First-principles data

With SCAN+rVV10, we obtain for the point defect P_Te (site 2 of 5) in Hg5 Mg1 Se1 Te5 [P1] (1 in 15) (remark: doubtful: it includes the strain energy of another functional's geometry) a ΔE_sub of 0.94 eV.
Calculations on the point defect Sb_Sn in Ir1 Sn2 [Fm3̄m] (1 in 16) with HSE06 yield a ΔE_sub of -0.01 eV.
Calculations on the point defect P_Se (next to 1 Sb and 2 Y) in K2 Sb1 Se4 Y1 [P2/m] (1 in 16) with LDA (remark: doubtful: it includes the strain energy of another functional's geometry) yield a ΔE_sub of 2.51 eV.
Calculations on the point defect S_O in double perovskite barium ytterbium niobate (1 in 18) with PBEsol yield a ΔE_sub of 3.60 eV.
Calculations on the point defect Hf_Zr (6-fold site) in C2 W1 Zr1 [P3] (1 in 9) with AM05 (remark: doubtful: it includes the strain energy of another functional's geometry) yield a ΔE_sub of -0.22 eV.
Calculations on Ca substituting for Sr in SrPdSb [I41md] (1 in 10) with PBEsol yield a ΔE_sub of 0.19 eV.
Calculations on Ag substituting for Zn in Y2CuZnAs2O2 [P-4m2] (1 in 4) with vdW-DF2 (remark: doubtful: it includes the strain energy of another functional's geometry) yield a ΔE_sub of 0.93 eV.
With r2SCAN+SOC, we obtain for the point defect Cd_In (site 1 of 3) in Au4 Bi1 In7 [P4̄3m] (1 in 14) (remark: doubtful: it includes the strain energy of another functional's geometry) a ΔE_sub of 0.01 eV.
With r2SCAN+SOC, we obtain for the point defect Pb_Si in Cu1 Pt2 Si2 Sr1 [P3̄m1] (1 in 8) (remark: doubtful: it includes the strain energy of another functional's geometry) a ΔE_sub of 1.37 eV.
Calculations on the point defect Mo_Ta in Al4 Co2 Ta1 Ti1 [Pmm2] (1 in 4) with r2SCAN+rVV10 yield a ΔE_sub of -0.19 eV.
Calculations on the point defect Lu_Y in fergusonite yttrium niobate [C2/c] (1 in 4) with HSE06 (remark: doubtful: it includes the strain energy of another functional's geometry) yield a ΔE_sub of 0.35 eV.
Calculations on the point defect As_Ni in Ni1 Ti2 [Fd3̄m] (1 in 8) with PBEsol yield a ΔE_sub of -1.15 eV.